Computed values

r²SCAN+rVV10 gives Tl₅TaSe₆ (C2/m) an imaginary part of the interband dielectric function at 3 eV of 9.6 and an imaginary part of the interband dielectric function at 5 eV of 11.
DFT-r2SCAN predicts that Pd8Pt2Sb (C2/m) has an imaginary part of the interband dielectric function at 3 eV of 11 and an imaginary part of the interband dielectric function at 5 eV of 5.0.
DFT-r2SCAN gives Cu₃Au₂Al₂ (C2/m) an imaginary part of the interband dielectric function at 0.5 eV of 77, an imaginary part of the interband dielectric function at 0.75 eV of 33, an imaginary part of the interband dielectric function at 1 eV of 40, an imaginary part of the interband dielectric function at 1.25 eV of 35, an imaginary part of the interband dielectric function at 1.5 eV of 21 and an imaginary part of the interband dielectric function at 2 eV of 17.
DFT-r2SCAN predicts that ScRuRhGa (Pmmm) has an imaginary part of the interband dielectric function at 0.5 eV of 35, an imaginary part of the interband dielectric function at 0.75 eV of 31, an imaginary part of the interband dielectric function at 1 eV of 17, an imaginary part of the interband dielectric function at 1.25 eV of 16, an imaginary part of the interband dielectric function at 1.5 eV of 12 and an imaginary part of the interband dielectric function at 2 eV of 17.
DFT-r2SCAN predicts that TbAg2In (Fm-3m) has an imaginary part of the interband dielectric function at 3 eV of 11 and an imaginary part of the interband dielectric function at 5 eV of 7.3.
r²SCAN+rVV10 gives LaY₂Se₄ (Cmcm) an imaginary part of the interband dielectric function at 3 eV of 0.47 and an imaginary part of the interband dielectric function at 5 eV of 8.2.
DFT-r2SCAN gives Ca₂Pd₄AgSn₃ (P-4m2) an imaginary part of the interband dielectric function at 0.5 eV of 73, an imaginary part of the interband dielectric function at 0.75 eV of 47, an imaginary part of the interband dielectric function at 1 eV of 27, an imaginary part of the interband dielectric function at 1.25 eV of 26, an imaginary part of the interband dielectric function at 1.5 eV of 14 and an imaginary part of the interband dielectric function at 2 eV of 8.3.
DFT-r2SCAN gives ZrRh4Al3 (R-3m) an imaginary part of the interband dielectric function at 0.5 eV of 35, an imaginary part of the interband dielectric function at 0.75 eV of 24, an imaginary part of the interband dielectric function at 1 eV of 20, an imaginary part of the interband dielectric function at 1.25 eV of 18, an imaginary part of the interband dielectric function at 1.5 eV of 16 and an imaginary part of the interband dielectric function at 2 eV of 18.
r²SCAN+rVV10 gives Ba₂MgRh (R3m) an imaginary part of the interband dielectric function at 0.5 eV of 38, an imaginary part of the interband dielectric function at 0.75 eV of 25, an imaginary part of the interband dielectric function at 1 eV of 23, an imaginary part of the interband dielectric function at 1.25 eV of 17, an imaginary part of the interband dielectric function at 1.5 eV of 16 and an imaginary part of the interband dielectric function at 2 eV of 12.
DFT-r2SCAN gives Sr2Ir4GeAs3 (P-4m2) an imaginary part of the interband dielectric function at 0.5 eV of 50, an imaginary part of the interband dielectric function at 0.75 eV of 47, an imaginary part of the interband dielectric function at 1 eV of 37, an imaginary part of the interband dielectric function at 1.25 eV of 32, an imaginary part of the interband dielectric function at 1.5 eV of 21 and an imaginary part of the interband dielectric function at 2 eV of 12.
DFT-r2SCAN gives MgIr₅ (R32) an imaginary part of the interband dielectric function at 3 eV of 23 and an imaginary part of the interband dielectric function at 5 eV of 7.4.
r²SCAN+rVV10 gives SrMnGaP (P4/nmm) an imaginary part of the interband dielectric function at 3 eV of 7.0 and an imaginary part of the interband dielectric function at 5 eV of 6.1.
DFT-r2SCAN gives Hf₂PdPt (Amm2) an imaginary part of the interband dielectric function at 3 eV of 10 and an imaginary part of the interband dielectric function at 5 eV of 12.
r²SCAN+rVV10 gives Au₅Sb₄ (I4/m) an imaginary part of the interband dielectric function at 0.5 eV of 93, an imaginary part of the interband dielectric function at 0.75 eV of 64, an imaginary part of the interband dielectric function at 1 eV of 46, an imaginary part of the interband dielectric function at 1.25 eV of 40, an imaginary part of the interband dielectric function at 1.5 eV of 34 and an imaginary part of the interband dielectric function at 2 eV of 21.
DFT-r2SCAN predicts that MgFePt6 (P4/mmm) has an imaginary part of the interband dielectric function at 3 eV of 16 and an imaginary part of the interband dielectric function at 5 eV of 5.1.
DFT-r2SCAN predicts that AgZn4Ga (C2/c) has an imaginary part of the interband dielectric function at 0.5 eV of 121, an imaginary part of the interband dielectric function at 0.75 eV of 88, an imaginary part of the interband dielectric function at 1 eV of 60, an imaginary part of the interband dielectric function at 1.25 eV of 53, an imaginary part of the interband dielectric function at 1.5 eV of 54 and an imaginary part of the interband dielectric function at 2 eV of 32.
DFT-r2SCAN predicts that Sc₂PTe (R3m) has an imaginary part of the interband dielectric function at 0.5 eV of 0.00, an imaginary part of the interband dielectric function at 0.75 eV of 0.06, an imaginary part of the interband dielectric function at 1 eV of 2.4, an imaginary part of the interband dielectric function at 1.25 eV of 7.0, an imaginary part of the interband dielectric function at 1.5 eV of 10 and an imaginary part of the interband dielectric function at 2 eV of 11.
DFT-r2SCAN predicts that SrNi2Si2 (Fddd) has an imaginary part of the interband dielectric function at 0.5 eV of 91, an imaginary part of the interband dielectric function at 0.75 eV of 42, an imaginary part of the interband dielectric function at 1 eV of 27, an imaginary part of the interband dielectric function at 1.25 eV of 23, an imaginary part of the interband dielectric function at 1.5 eV of 12 and an imaginary part of the interband dielectric function at 2 eV of 6.2.
DFT-r2SCAN gives Ta₅VMo₆ (Immm) an imaginary part of the interband dielectric function at 0.5 eV of 51, an imaginary part of the interband dielectric function at 0.75 eV of 34, an imaginary part of the interband dielectric function at 1 eV of 28, an imaginary part of the interband dielectric function at 1.25 eV of 28, an imaginary part of the interband dielectric function at 1.5 eV of 22 and an imaginary part of the interband dielectric function at 2 eV of 18.
DFT-r2SCAN predicts that Ir5Zn2SiB2 (P4/mbm) has an imaginary part of the interband dielectric function at 3 eV of 14 and an imaginary part of the interband dielectric function at 5 eV of 11.
DFT-r2SCAN predicts that Zr3Ni4Ge4 (Immm) has an imaginary part of the interband dielectric function at 3 eV of 14 and an imaginary part of the interband dielectric function at 5 eV of 12.
DFT-r2SCAN gives Rb (I4/mmm) an imaginary part of the interband dielectric function at 3 eV of 0.10 and an imaginary part of the interband dielectric function at 5 eV of 0.14.
DFT-r2SCAN gives Ni₃Ir₂Ga₃ (Cmmm) an imaginary part of the interband dielectric function at 3 eV of 11 and an imaginary part of the interband dielectric function at 5 eV of 7.6.
DFT-r2SCAN predicts that SrIr2Al3 (Cmcm) has an imaginary part of the interband dielectric function at 0.5 eV of 55, an imaginary part of the interband dielectric function at 0.75 eV of 59, an imaginary part of the interband dielectric function at 1 eV of 42, an imaginary part of the interband dielectric function at 1.25 eV of 24, an imaginary part of the interband dielectric function at 1.5 eV of 19 and an imaginary part of the interband dielectric function at 2 eV of 9.2.
DFT-r2SCAN predicts that Hf2MoAg (P4/mmm) has an imaginary part of the interband dielectric function at 3 eV of 17 and an imaginary part of the interband dielectric function at 5 eV of 11.
r²SCAN+U gives WO2 (P42/mnm) an imaginary part of the interband dielectric function at 3 eV of 1.0 and an imaginary part of the interband dielectric function at 5 eV of 2.0.
DFT-r2SCAN gives La₃Pt₆Zn₂ (Im-3m) an imaginary part of the interband dielectric function at 3 eV of 14 and an imaginary part of the interband dielectric function at 5 eV of 8.9.
DFT-r2SCAN gives BaScNi₄P₄ (P4/mmm) an imaginary part of the interband dielectric function at 3 eV of 8.5 and an imaginary part of the interband dielectric function at 5 eV of 7.1.
DFT-r2SCAN gives ThPb₃ (Pm-3m) an imaginary part of the interband dielectric function at 3 eV of 13 and an imaginary part of the interband dielectric function at 5 eV of 9.5.
DFT-r2SCAN predicts that V5W11 (P4/mmm) has an imaginary part of the interband dielectric function at 3 eV of 21 and an imaginary part of the interband dielectric function at 5 eV of 23.
DFT-r2SCAN gives BaMgPd₂Ga₂ (P-3m1) an imaginary part of the interband dielectric function at 3 eV of 4.7 and an imaginary part of the interband dielectric function at 5 eV of 5.7.
DFT-r2SCAN predicts that Mg₃AgZn₂ (P4/mmm) has an imaginary part of the interband dielectric function at 0.5 eV of 65, an imaginary part of the interband dielectric function at 0.75 eV of 55, an imaginary part of the interband dielectric function at 1 eV of 59, an imaginary part of the interband dielectric function at 1.25 eV of 54, an imaginary part of the interband dielectric function at 1.5 eV of 32 and an imaginary part of the interband dielectric function at 2 eV of 13.